[GGA-PBEsol] monoclinic ZrO2 (P21/c), substitutional Ru impurity at the Zr site (RuZr), site fraction 1/8: M_tot per cell = 2 Bohr magnetons, maximum atom-resolved spin moment = 1.170 Bohr magnetons
[GGA-PBEsol] ThFeH6 (R-3m), neutral Fe-on-Th antisite, 32-atom cell: M_tot per cell = 4 Bohr magnetons, maximum atom-resolved spin moment = 3.062 Bohr magnetons
[r2SCAN+rVV10] KH4MnO2Cl3 (P-1), neutral K-site vacancy (VK), 44-atom supercell: M_tot per cell = 19 Bohr magnetons, maximum atom-resolved spin moment = 4.285 Bohr magnetons
[GGA-PBEsol] cubic ZrV2O7 (Pa-3), substitutional Ga impurity at the Zr site (Ga(Zr)), site fraction 1/4 (remark: doubtful: the cell isn't fully relaxed): M_tot per cell = 1 Bohr magnetons, maximum atom-resolved spin moment = 0.087 Bohr magnetons
[GGA-PBEsol] BaZrO3 (I4/mcm), substitutional Y impurity at the Zr site (YZr), site fraction 1/8 (remark: doubtful: the moment doesn't fit the electron count, so bands are partly filled on this k-mesh): M_tot per cell = 0.883 Bohr magnetons, maximum atom-resolved spin moment = 0.070 Bohr magnetons
[r²SCAN] MnPt8 (I4/mmm), neutral Mn on the Pt site (MnPt) (next to 2 Mn and 10 Pt), 27-atom supercell (remark: doubtful): M_tot per cell = 19.64 Bohr magnetons
[GGA-PBEsol] CoPtF6 (P-31c), neutral Co-site vacancy (VCo), 48-atom supercell: M_tot per cell = 17 Bohr magnetons, maximum atom-resolved spin moment = 2.737 Bohr magnetons
[N12] FrAuCl3 (I4/mmm), substitutional Zn impurity at the Au site (ZnAu) (4-fold site), site fraction 1/8 (remark: doubtful: the moment doesn't fit the electron count, so bands are partly filled on this k-mesh): M_tot per cell = 0.501 Bohr magnetons, maximum atom-resolved spin moment = 0.093 Bohr magnetons